Crystal & Space group & System & Method & Result \\
\hline
cubic PtZn3 & #221 & - & r2SCAN & lattice constant a 3.821 Å \\
tetragonal CaAlSi & #109 & - & HSE06 & density of states within about 0.4 eV of the Fermi level 0.285 states/eV per atom \\
rhombohedral K3TaSeTe3 & #160 & neutral antisite tantalum on the tellurium sublattice (Ta_Te), 32-atom supercell & HSE06 & mean outward shift of the defect site's first shell of neighbours -0.884 Å; largest shift of a host atom 1.128 Å \\
CuS2C2O6F6 & P-1 & sheet, 1 layer & rVV10 & calculated band gap 0.33 eV \\
wolframite-type ScTaO4 & P2/c & - & PBEsol & lattice constant a 4.797 Å; lattice constant b 5.670 Å; lattice constant c 5.093 Å \\
tetragonal Ca2Rh3AlSi4 & #115 & neutral vacant silicon site (Vac_Si) (site 2 of 3), 30-atom supercell & HSE06 & density of states within about 0.4 eV of the Fermi level 0.400 states/eV per atom \\
tetragonal FeCo3(100) surface & #139 & film 5.2 angstroms in thickness & PET-OMat-S (machine-learned potential) & surface energy 2.60 J/m2 \\
orthorhombic TiNiP & #62 & - & r²SCAN+rVV10 & density of states within about 0.4 eV of the Fermi level 0.635 states/eV per atom \\